CH2NH2* → CHNH2* + H* on Al/Rh-terminated RhAl(110) by optB88-vdW//rev-vdW-DF2 (remark: not checked against measurements) → energy change of the surface reaction, each species adsorbed on its own 0.14 eV
bare TiSi2 (001) substrate (C54 phase), C atom (bonded to H, 2 C and Co; one of 5 alike) of intact adsorbed CoCp(CO)2, coverage = 0.64/nm2 by r2SCAN ΔSCF on r2SCAN+rVV10 geometries (remark: not checked against measurements; the thin slab distorts; the surface is metastable, as it has a lower form; at best metastable, as a reacted form is lower; a bond of the surface opens) → core-level C 1s binding-energy shift (relative to C bonded to H, 2 C and Co in gaseous CoCp(CO)2, after adding the adsorbate-free surface's work function) -2.36 eV, initial-state part of the C 1s shift (relative to C bonded to H, 2 C and Co in gaseous CoCp(CO)2, after adding the adsorbate-free surface's work function) -0.17 eV, final-state (screening) part of the C 1s shift (relative to C bonded to H, 2 C and Co in gaseous CoCp(CO)2, after adding the adsorbate-free surface's work function) -2.19 eV